First-principles data

compound & space group & case & theory & remark & result \\
\hline
adsorbate-free Ru(0001) & - & band of the rock of CH3 bonded to Al (the lower in wavenumber of 2 such; one mode per cell) at the reacting site after the step AlMe2(OiPr) → AlMe(OiPr)* + Me*, cell area 1.0 nm² & DFT-PBEsol & not checked against measurements; the product may have lower forms & infrared intensity (per cell, field normal to the surface) 0.2 km/mol \\
OsAl & No. 221 & Fe solute, chemical potentials bounded by the elemental phases or spontaneous vacancy formation, competing compounds not considered & PBEsol on r²SCAN geometries & the same calculation in r2SCAN missed its lab check; this route is in doubt & equilibrium activation energy of diffusion by Os vacancies, from its most stable site (Os-rich) 4.24 eV; equilibrium activation energy of diffusion by Os vacancies, from its most stable site (Al-rich) 3.47 eV \\
In_S in free-standing monolayer 1T-HfS$_2$ & - & - & rev-vdW-DF2 & depends on the cell's size; not checked against measurements & formation energy when neutral (from solid In and α-S) 3.49 eV \\
the gas-phase dissociative electron attachment e⁻ + Pt(vtms)(CO)2 → Pt(CO)2⁻ + SiMe3(vinyl) & - & vtms: vinyltrimethylsilane & B2GP-PLYP-D3(BJ)//ωB97X-D3(BJ) & not checked against measurements & thermochemical threshold energy at 0 K 0.52 eV \\
the reaction Al(CH3)2(Cp)* → Al(CH3)2* + (Cp)* on Al-terminated Ni2Al3(10-11) & - & - & harmonic transition-state theory on optB88-vdW//rev-vdW-DF2 & the same calculation in rev-vdW-DF2 missed its lab check on barriers; an adsorbate's ring lies on the surface, and has nearly left its metal & log10 of the forward rate constant in s⁻¹ (200 °C) 13.0; log10 of the forward rate constant in s⁻¹ (300 °C) 13.1; log10 of the forward rate constant in s⁻¹ (400 °C) 13.1 \\
amorphous ternary oxide containing indium and gallium in a mole ratio of 1 to 5 & - & O atom (bonded to 3 Ga; 2.81 Å from the defect) at an O vacancy holding one H (charge +1; as H on metal; the missing O was bonded to 3 Ga; nearest metals Ga at 1.5 Å, Ga at 1.9 Å, Ga at 3.4 Å, Ga at 3.6 Å and Ga at 3.6 Å) & DFT (r2SCAN) & not checked against measurements; a learned potential made the glass; includes a lasting rearrangement of the glass; without the cell's charged background, about 0.2 eV higher per unit of positive charge; with the core hole its sign may differ & initial-state O 1s binding-energy shift (relative to its element's mean in the defect-free film) 0.38 eV; initial-state O 1s binding-energy shift (relative to the same atom without the defect) -0.12 eV \\
HfO$_2$ (polar orthorhombic, No. 29) doped with Ca and Ta on 3.12% and 6.25% of the cation sites respectively & - & zero external stress, one special quasi-random Hf$_{29}$Ta$_2$CaO$_{64}$ cell, domain-wall-free switching with interchange of the spacer and polar layers & DFT (r2SCAN) & not checked against measurements; another path to the same state is lower & switching barrier 55.2 meV per formula unit \\
isolated slab with 8 metal-atom layers built from bulk P42/nmc Hf$_{0.5}$Zr$_{0.5}$O$_2$ in the (100) orientation & - & bare slab biaxially strained by -3%, Hf and Zr on alternating cation planes, indices based on a 3.6 × 3.6 × 5.2 Å unit cell & HSE06 on r²SCAN+rVV10 geometries & not checked against measurements; the film left that phase as it relaxed, and what it became depends on the search; the k-mesh can miss a band edge & ionisation energy (mean of both faces) 6.80 eV; electron affinity (mean of both faces) 1.96 eV \\
indium phosphide & - & substitutional gallium impurity at the phosphorus site, charge 0, spin 1, about C3v symmetry, nucleus: In with 3 P at 2.54 to 2.57 Å and 1 Ga at 2.69 Å, 2.69 Å from the atom with the most spin, mean of 3 alike & PBEsol on HSE06 geometries & the ground state is unsure; the isotropic part lacks core polarization & isotropic ¹¹⁵In hyperfine coupling a 261 MHz; axial ¹¹⁵In hyperfine coupling b (A∥ = a + 2b) 37.7 MHz \\
interstitial oxygen near the interface between amorphous Hf$_{0.5}$Zr$_{0.5}$O$_2$ and the underlying amorphous SiO$_2$ & - & on the a-Hf$_{0.5}$Zr$_{0.5}$O$_2$ side, 1.2 Å from interface 1, bonds to Zr: 3 at charge +1, 3 at charge -2 & hybrid DFT (HSE06) & one site in one model; the defect moves or rebonds away from this site; this method missed its lab check & isotropic O-17 hyperfine coupling of the atom with the most spin (charge state +1) -47.7 MHz \\
vitreous Ta$_2$O$_5$ & - & reaction Ta-O + CH3OH → Ta-OCH3 + H-O of one molecule with one Ta-O bond, attack on Ta bonded to 6 O, cleaving one typical 1.84 Å bond to O that bridges 2 Ta at 145° & transition-state theory on r²SCAN+rVV10 & not checked against measurements; a learned potential made the glass; other bonds change too; may be several orders of magnitude too high; the search is unsure in glasses with a metal; includes the molecule's move from another atom, where it may react more easily; rough, as the saddle's unstable mode wasn't resolved; the attacked bond doesn't fully break; a higher saddle may lie on the way; the search may have missed a lower form; no tunnelling or back reaction & log10 of the rate constant in s⁻¹ (once the molecule is beside the bond, 25 °C) -10.5 \\
GaN (P63mc) with Bi on 6.25% of the N sites (2.7×10²¹ cm⁻³) & - & periodic array of neutral dopants, at the undoped r2SCAN lattice, no spin-orbit coupling & LAK on r²SCAN geometries & not checked against measurements; the doped cell is a semimetal & shift on doping of the lowest level into which the valence band edge splits -0.682 eV; spectral weight of the lowest level into which the valence band edge splits 9 %; shift on doping of the second-lowest level into which the valence band edge splits -0.194 eV; spectral weight of the second-lowest level into which the valence band edge splits 64 %; shift on doping of the third-lowest level into which the valence band edge splits 2.598 eV; spectral weight of the third-lowest level into which the valence band edge splits 15 % \\
monoclinic hafnium oxide & No. 14 & substitutional silicon impurity at the hafnium site complexed with a substitutional lanthanum impurity at the hafnium site, charge 0, spin 1/2, about C1 symmetry, nucleus: Hf with 7 O at 2.01 to 2.33 Å, 2.11 Å from the atom with the most spin & PBEsol on HSE06 geometries & a lower, rearranged state exists & net spin on the atom (in its Voronoi cell) -0.001 electrons \\
tantalum trialuminide & No. 139 & tI8 D0₂₂, stretched along [101] under uniaxial stress & DFT (r2SCAN) & - & volume change (at 15% tensile strain) 9.0 %; volume change (at 17.5% tensile strain) 10.0 %; volume change (at 20% tensile strain) 10.4 % \\
gallium nitride & No. 186 & V_N at the a-type TED, Burgers vector 1/3⟨11-20⟩, line along [0001], glide plane (1-100), core structure: 8 ring, one defect per 10.4 Å of line & DFT (r2SCAN) & this method missed its lab check in Si; the core shifts or is rebuilt, so it depends on the defects' spacing; may include the metastable core's own relaxation & binding energy to the dislocation (positive if they attract, Fermi level 0.5 eV above the valence band) 2.93 eV; binding energy to the dislocation (positive if they attract, Fermi level 2.03 eV above the valence band) 4.51 eV \\
alpha-Al2O3 & R-3c & Ca on Al's site next to Zr on Al's site, charge +1, spin 1/2, about C1 symmetry, nucleus: O with 4 Al at 1.86 to 1.98 Å, 2.61 Å from the atom with the most spin & PBEsol on HSE06 geometries & - & isotropic ¹⁷O hyperfine coupling a -2.40 MHz; axial ¹⁷O hyperfine coupling b (A∥ = a + 2b) -7.16 MHz; quadrupole coupling eQVzz/h of ¹⁷O 1.76 MHz; net spin on the atom (in its Voronoi cell) 0.043 electrons \\